Calculated properties

4H-SiC, Li(Si), 4H phase, silicon k position, net charge -3 on the defect
functional: DFT (PBEsol)
Li self-force constant along the softest principal axis: 6.3 eV/Å²
on-site force constant of Li along the intermediate principal axis: 7.2 eV/Å²
on-site force constant of Li along the stiffest direction: 7.2 eV/Å²